DFT results

With PBEsol on HSE06 geometries, we obtain for a Cr-on-Hf substitution (Cr_Hf) in HfZrO4 (space group Pc) (polar orthorhombic phase, Hf and Zr in alternate (001) planes, charge 0, spin 1, about C1 symmetry, nucleus: Cr with 6 O at 1.79 to 2.15 Å, part of the defect and with the most spin) (remark: transition-metal guests' couplings missed their lab check; the orbital term is left out, and may be large) an isotropic ⁵³Cr hyperfine coupling a of 26.9 MHz and an axial ⁵³Cr hyperfine coupling b (A∥ = a + 2b) of -11.0 MHz. Calculations on the Au–Cr complex (Au_Si–Cr_i) in diamond cubic Si (charge -1, spin 2, about Cs symmetry, nucleus: Cr with 9 Si at 2.48 to 2.80 Å and 1 Au at 2.59 Å, part of the defect and with the most spin) with r2SCAN on HSE06 geometries (remark: transition-metal guests' couplings missed their lab check; sensitive to the k-mesh; rough, as it's sensitive to the k-mesh; the orbital term is left out, and may be large; in a test radical the isotropic part was over 25% off the all-electron value) yield an isotropic ⁵³Cr hyperfine coupling a of -3.58 MHz and an axial ⁵³Cr hyperfine coupling b (A∥ = a + 2b) of -0.94 MHz.